Simulation summary

## bare Mo(110) versus α-cristobalite SiO2(101) with 4.9 Si-H per nm², initial uptake of MoOCl4 with no inhibitor, precursor partial pressure 10 Pa
transition-state theory on optB88-vdW//r2SCAN+rVV10 (no better than guessing on published processes) results
remark: r2SCAN+rVV10 missed its lab check on sticking probabilities; first steps on ideal surfaces, not a film's selectivity; the limits are for a further step that takes 1 s or no time; this approach missed its lab check on selectivity; uptake on Mo(110) may be too high
lower limit of log10 of the uptake rate on Mo(110) over that on H-terminated cristobalite (250 °C): 10.6
lower limit of log10 of the uptake rate on Mo(110) over that on H-terminated cristobalite (400 °C): 9.2
lower limit of log10 of the uptake rate on Mo(110) over that on H-terminated cristobalite (550 °C): 8.3
upper limit of log10 of the uptake rate on Mo(110) over that on H-terminated cristobalite (250 °C): 13.3
upper limit of log10 of the uptake rate on Mo(110) over that on H-terminated cristobalite (400 °C): 14.2
upper limit of log10 of the uptake rate on Mo(110) over that on H-terminated cristobalite (550 °C): 14.8

## aqueous acid attack by H3O⁺ on cluster-modeled In2O3 (InF2(H2O)-OIn(OH)2(H2O)) with hydrolytic In-O bond rupture, 3 extra explicit H2O, [etchant] = 1 M, hydrolysis pathway
ωB97M-V/C-PCM//B3LYP-D4 results
remark: this method missed its lab check; the metal has fewer neighbors than in many solids, so may react far more easily than its film; the metal may hold too few waters; ωB97M-V's barriers on metals are below measured ones; forms with a further bridge, which can be much lower, were left out
maximum Gibbs energy rise from the reactants or any minimum to a later transition state at 25 °C: 62.0 kJ/mol
log10 of the Eyring rate constant per bond (s⁻¹) at 25 °C and 1 M etchant: 1.9

## clean Co(0001), reaction [C2H3O2]* + MoCl5 → Cl* + [C2H3O2]MoCl4* at a full inhibitor layer of acetic acid (bound by AcOH → C2H3O2* + ½ H2; 6.8 per nm²), slab cell with a surface area of 1.47 nm²
optB88-vdW//r2SCAN+rVV10 results
remark: not checked against measurements; an unconfirmed saddle; the adsorbed precursor is ionized, so this holds only at about one per cell
transition-state energy relative to the adsorbed state: 1.84 eV

## amorphous InGaZnO4 (cooled at 3 K/ps), Zn atom (bonded to 4 O at 1.90 to 2.11 Å), defect-free, quenched sample 1
r2SCAN with semicore states results
remark: such values missed their lab check; a learned potential made the glass
QCC C_Q for Zn-67: 27.0 MHz

## the Σ3 (110)/(114)[1-10] asymmetric tilt grain boundary in fcc Ag
r2SCAN + Landauer transport results
remark: this method missed its lab check
ASR (area-specific resistance): 0.0935 fΩ m²
mean electron reflection probability for incidence from the (110) grain: 9.53 %
mean electron reflection probability for incidence from the (114) grain: 5.81 %
Landauer conductance per unit area: 0.8206 ×10¹⁵ S/m²

## single gas-phase pair of neutral Co and Sn atoms, collision: head-on, energy: CM frame, electronic state: lowest found
scalar-relativistic ωB97M-V results
remark: not checked against measurements
apsis of the collision at 1000 eV: 0.616 angstrom
apsis of the collision at 3000 eV: 0.4436 angstrom

## zinc-blende GaAs, Ga-site Er (Er_Ga), uncharged defects, concentration 1×10^20 cm^-3
PBEsol (partly with r2SCAN force constants) + T-matrix and Boltzmann transport results
remark: the same calculation in r2SCAN missed its lab check; from a small supercell, whose images affect the defect strongly
lattice thermal conductivity reduction at 300 K: 53 %
Δ(1/κ) at 300 K: 32 m K/kW

## surface reaction TaNF4(ads) → TaF4(ads) + N(ads) on ε-TaN(10-11) with N termination
RPBE//rev-vdW-DF2 results
remark: the saddle has no imaginary mode on a rigid slab; the barrier may be too low, as DFT didn't follow the whole path
transition-state energy relative to the adsorbed reactant: 1.45 eV

## Si–Ge bond oxidation by peracetic acid in water (SiH2(OH)–Ge(SiH3)3 cluster model of SiGe), 3 more waters included explicitly, 1 mol dm⁻³ etchant, oxidation proceeds stepwise
ωB97M-V/SMD//B3LYP-D4 results
remark: this method missed its lab check
electronic energy of the reactant complex relative to the isolated reactants: -43.9 kJ/mol
electronic energy of the first transition structure (Si–O formation accompanied by H transfer) measured from the reactants at infinite separation: -1.5 kJ/mol
ΔE_elec of the intermediate (adduct) vs. separated reactants: -4.7 kJ/mol
electronic energy of the second transition state relative to the separated reactants (Ge-O forms, Si-Ge breaks and O-O breaks): 6.0 kJ/mol
relative electronic energy of the product complex (separated reactants set to zero): -489.4 kJ/mol

## Al3O3N (amorphous), reaction Al-N + H2O → Al-OH + H-N of one molecule with one Al-N bond, one site selected for low TS energy, d(Al–N) = 1.87 Å, attacked Al with 3 O and 1 N neighbors, leaving N with 4 Al, ∠Al–N–Al = 87°, 116°, 129° from the attacked bond
r2SCAN on r2SCAN+rVV10 geometries results
remark: barely checked against measurements; a learned potential made the glass; other bonds change too; probably about 0.2 eV too low, to judge by coupled cluster on molecules; the search is unsure in glasses with a metal; the attacked bond doesn't fully break
transition-state energy relative to the gas-phase molecule and pristine glass: 0.56 eV

## (0001) face of wurtzite-structure ZnO after hydroxylation, carrying 5.6 OH bridges per nm², surface O atom (bonded to 3 Zn, and to Zn of the adsorbate; 0.1 Å below the adsorbate-free surface's top heavy atom) beside the adsorbed product of the step O-ZnEt* + O3 → O-Zn(OOOEt)* (earlier: ZnEt2 binds at O-H and loses Et as C2H6), 0.92 nm⁻² coverage
r2SCAN ΔSCF on r2SCAN+rVV10 geometries results
remark: its lab check passed, but had no case like this; the slab has an unscreened polarization field; the slab's own field lowers the top's lines by roughly 0.2 eV against the substrate's; the product may have lower forms
O 1s core-level binding energy (CLBE, from the surface's pre-adsorption vacuum level, aligned to one measured peak): 532.78 eV
ΔBE(O 1s) vs. the substrate peak: -0.50 eV
O 1s BE shift from the substrate line (initial-state part only): -0.47 eV

## one Al atom on suspended single-layer 1H-TaS2 with one O substituting for S on the upper side
RPBE on rev-vdW-DF2 geometries results
remark: not checked against measurements
penetration barrier from above, relative to the landing site: 2.68 eV
Ea for penetration of the sheet from below, from the landing site: 2.60 eV

## SiOCH, modeled as methylated amorphous SiO2 with 2.8 Si-CH3 and 1.4 OH per nm², reaction O-H* + SiH(NMe2)3 → O-Si(NMe2)3* + H2 (SiH(NMe2)3 = tris(dimethylamino)silane), 1.45 nm² supercell, gas pressure 10 Pa
transition-state theory on rev-vdW-DF2//r2SCAN+rVV10 results
remark: this method missed its lab check on sticking probabilities; one patch of a glass that a learned potential made; the slab may have a lower form; with estimated vibrations
log10(net TOF / s⁻¹) at 150 °C, without competing reactions: -14.7
log10(net TOF / s⁻¹) at 250 °C, without competing reactions: -12.5
log10(net TOF / s⁻¹) at 350 °C, without competing reactions: -11.0
log10(net TOF / s⁻¹) at 450 °C, without competing reactions: -9.9

## Al-terminated Al3Ta(110) slab with N substituted at one Al site 5.3 Å below the surface, N moves off-site on relaxation
BEEF-vdW on rescaled rev-vdW-DF2 geometries results
remark: the same calculation in rev-vdW-DF2 missed its lab check on pure metals
substitution energy E_sub with NH3 gas minus 3/2 H2 as the N reservoir and solid Al as the Al reservoir: 2.66 eV

## amorphous In-Ga-Zn oxide (In:Ga:Zn = 3:2:1), O atom (bonded to 2 In and 1 Ga; 3.56 Å from the defect) at interstitial H (charge -1; as H on metal; nearest metals In at 1.7 Å, In at 2.0 Å, Ga at 2.6 Å, Ga at 2.7 Å and Ga at 3.5 Å)
DFT (r2SCAN) results
remark: not checked against measurements; a learned potential made the glass; usually not the lowest form at this charge; without the cell's charged background, about 0.2 eV higher per unit of positive charge; with the core hole its sign may differ
O 1s BE shift (initial state only) vs. mean O BE of the defect-free film: 0.05 eV
initial-state contribution to the O 1s binding energy shift, referenced to the same atom with no defect present: -0.01 eV

## tetragonal BaTiO3 (space group P4mm), interstitial Cl
DFT (r2SCAN) results
remark: the perfect host is probably unstable at 0 K; the guest may have taken a host atom's site
Bader charge of the Cl atom in charge state +1: -0.69 e
Bader charge of the Cl atom in charge state -1: -0.71 e